Calculated properties

| compound | case | method | remark | result |
|---|---|---|---|---|
| alpha-cristobalite SiO2 (101) surface carrying 4.9 × 10¹⁴ single silanols/cm² | band of the Si-O stretch of OH bonded to Si (mixed with the motion of the slab's own bonds; the higher in wavenumber of 2 such; one mode per cell) at the reacting site after the step O-H* + SiMe2(NMe2)2 → O-SiMe2(NMe2)* + HNMe2, 1.6 nm² supercell | DFT-PBEsol | not checked against measurements; the product may have lower forms; rough, from few k-points | absolute IR intensity A per cell (E ∥ surface, both directions summed) 130 km/mol |
| β-Si3N4(0001) with 6.0 NH2 and 6.0 NH per nm² | band of the symmetric C-H stretch of CH3 bonded to Si (2 modes per cell) at the reacting site after the step N-H* + SiMe3(NMe2) → N-SiMe2(NMe2)* + CH4, 1.5 nm² cell | DFT-PBEsol | not checked against measurements; the product may have lower forms; rough, from few k-points | absolute IR intensity A per cell (E ∥ surface, both directions summed) 6.8 km/mol |
| Si(110) surface with all other sites capped by H | band of the rock of SbH2 bonded to Si (one mode per cell) at the reacting site after the step SbH3(g) → SbH2* + H* (at two bonded surface atoms (bare Si and bare Si)), 1.3 nm² supercell | rev-vdW-DF2 | not checked against measurements; the product may have lower forms | surface-normal component of the infrared intensity per cell 1.1 km/mol |
| clean Ru(0001) | band of the Ru-Mo stretch of Mo bonded to five F and three Ru (mixed with the skeletal bend at Mo bonded to five F and three Ru; motion of the slab's own bonds; one mode per cell) at the reacting site after the step MoF6 → MoF5* + F*, 1.0 nm² supercell | r2SCAN+rVV10 | not checked against measurements; the product may have lower forms | surface-normal component of the infrared intensity per cell 6.7 km/mol |
| otherwise H-covered Ge(001)-2×1, with its top layer of Si | band of the bend of SiH bonded to two Ge (the higher in wavenumber of 2 such; one mode per cell) at the reacting site after the step Cl* + H* → HCl(g) (with both atoms from the first of two neighbouring top atoms that aren't dimerised (SiH-Cl and SiH-H); each site atom also has an outer H), 2.6 nm² supercell | DFT-PBEsol | not checked against measurements; the product may have lower forms | surface-normal component of the infrared intensity per cell 0.0 km/mol |
| α-Al2O3(0001) (hydroxylated, bridging OH: 15.3 nm⁻²) | band of the bend of OH bonded to two Al and Hf (mixed with the rock of CH3 bonded to O; the highest in wavenumber of 3 such; one mode per cell) at the reacting site after the step O-H* + Hf(MeCp)2Me(OMe) → O-Hf(MeCp)2(OMe)* + CH4, 1.4 nm² supercell | DFT-PBEsol | not checked against measurements; the product may have lower forms; rough, from few k-points | absolute IR intensity A per cell (E ∥ surface, both directions summed) 32 km/mol |
| hydroxylated β-Ga2O3(010), with 5.8 terminal OH and 5.8 bridging OH per nm² | band of the antisymmetric Ga-O stretch of OH bonded to two Ga (mixed with the skeletal bend at OH bonded to two Ga; Ga-O stretch of OH bonded to Ga; 8 modes per cell), 1.4 nm² cell | rev-vdW-DF2 | not checked against measurements; less sure, as it couples to atoms that were held | surface-normal component of the infrared intensity per cell 11 km/mol |
| hydroxylated (-111) surface of monoclinic ZrO2 with 2.3 terminal OH/nm², 2.3 bridging OH/nm² and 2.3 H2O/nm² | band of the torsion of OH bonded to Zr (3 modes per cell), 1.3 nm² supercell | rev-vdW-DF2 | not checked against measurements | surface-normal component of the infrared intensity per cell 0.3 km/mol |
| hydroxylated w-ZnO(0001) with a bridging OH density of 5.6 nm⁻² | band of the rock of CH3 bonded to Si (the highest in wavenumber of 3 such; 3 modes per cell) at the reacting site after the step O-H* + SiMe3(NMe2) → O-SiMe3* + HNMe2, 1.1 nm² supercell | r2SCAN+rVV10 | not checked against measurements; the slab has an unscreened polarization field; the product may have lower forms | surface-normal component of the infrared intensity per cell 5.4 km/mol |
| clean Si0.75Ge0.25(001)-2×1 | band of the scissor of SiH2 bonded to two Si (mixed with the scissor of SiH2 bonded to Si; one mode per cell) at the reacting site after the step Si2H6(g) → Si2H5* + H* (at the two atoms of one dimer (bare Si and bare Si)), 2.4 nm² cell | DFT-PBEsol | not checked against measurements; the product may have lower forms | surface-normal component of the infrared intensity per cell 39 km/mol |
| (-111) facet of monoclinic HfO2 hydroxylated to 2.3 terminal and 2.3 bridging OH sites per nm² | band of the bend of OH bonded to Hf (one mode per cell) at the reacting site before the step O-H* + SiMe3Cl → O-SiMe3* + HCl, 1.3 nm² supercell | r2SCAN+rVV10 | not checked against measurements | surface-normal component of the infrared intensity per cell 26 km/mol |
| hydroxylated rutile SnO2(110), with 4.7 terminal OH and 4.7 bridging OH per nm² | band of the Sn-O stretch of OH bonded to Sn (mixed with the torsion of OH bonded to Sn; 6 modes per cell), 1.3 nm² supercell | r2SCAN+rVV10 | not checked against measurements | surface-normal component of the infrared intensity per cell 150 km/mol |
| Ir(111), with a quarter layer of O in fcc hollows (2×2) | band of the antisymmetric Ir-O stretch of O bonded to three Ir (8 modes per cell), 1.0 nm² supercell | DFT-PBEsol | not checked against measurements | surface-normal component of the infrared intensity per cell 0.0 km/mol |
| clean Mo(110) | band of the in-plane vibration of H bonded to three Mo (mixed with the up-and-down vibration of H bonded to three Mo; 2 modes per cell) at the reacting site after the step NH3 → NH2* + H* (NH3 dissociates at a bond to H), 1.1 nm² supercell | rev-vdW-DF2 | not checked against measurements; the product may have lower forms | surface-normal component of the infrared intensity per cell 0.2 km/mol |
| clean Si0.25Ge0.75(001)-2×1 | band of the symmetric Ge-H stretch of GeH3 bonded to Si (one mode per cell) at the reacting site after the step GeH4(g) → GeH3* + H* (at the two atoms of one dimer (bare Si and bare Si)), 2.5 nm² supercell | DFT-PBEsol | not checked against measurements; the product may have lower forms | surface-normal component of the infrared intensity per cell 24 km/mol |